- Zn(C<sub>2</sub>H<sub>5</sub>)<sub>2</sub>_ads → Zn(C<sub>2</sub>H<sub>5</sub>)_ads + C<sub>2</sub>H<sub>5</sub>_ads on the Rh(111) slab (areal density of preadsorbed C<sub>2</sub>H<sub>5</sub> = 5.0 nm⁻²), 1.01 nm² of surface per periodic cell: rev-vdW-DF2 (remark: the saddle has no imaginary mode on a rigid slab; getting through the layer probably has a higher barrier; the saddle is mainly another motion than the bond's breaking) Zn-C bond length in the transition state (breaking bond) 2.11 Å, q<sub>Bader</sub>(ads) at the TS 0.07 e, change in forward activation energy on including zero-point energy -0.03 eV